DFT results

Within r2SCAN, HfZrN (P3m1) is found to have a formation energy of -1.4 eV per atom.

Within vdW-DF-cx, r-BS (R-3m) is found to have a formation energy of -0.5 eV per atom.

Cd7PbCl12F6 (No. 149) was studied in r2SCAN, where its formation energy equals -1.7 eV per atom.

Within r2SCAN, Ni2Y5 (No. 15) is found to have a formation energy of -0.2 eV per atom.

Within r2SCAN, NbInRa2O6 (No. 225) is found to have a formation energy of -2.8 eV per atom.

KMo6N9 (P-62m) was studied in r2SCAN, where its formation energy equals -0.4 eV per atom.

Pt3Ni4Co2 (No. 12) was studied in r2SCAN, where its formation energy equals -0.1 eV per atom.

Within r2SCAN+U, Sc4FeNiLi4O10 (No. 15) is found to have a formation energy of -2.9 eV per atom.

Within r2SCAN, Tm2SiO5 (No. 2) is found to have a formation energy of -3.7 eV per atom.

W12In7ZnO48 (No. 1) was studied in r2SCAN, where its formation energy equals -2.1 eV per atom.

Within r2SCAN+rVV10, Hf6Al3Ge4Si3Te2 (I-4m2) is found to have a formation energy of -0.6 eV per atom.

Within r2SCAN, Al2MgO4 (No. 51) is found to have a formation energy of -3.2 eV per atom. In experiments on Al2MgO4 (spinel, Fd-3m), the formation enthalpy is -2300.3 kJ/mol (298 K, internally consistent dataset, optimised value).

Within r2SCAN, ordered CdTe0.75S0.25 (No. 121) is found to have a formation energy of -0.6 eV per atom.

Within r2SCAN, PdV3 (No. 129) is found to have a formation energy of -0.2 eV per atom.

Within HSE06, SnMn6O8 (No. 225) is found to have a formation energy of -1.8 eV per atom.

Re2B3 (No. 164) was studied in PBEsol, where its formation energy equals -0.4 eV per atom.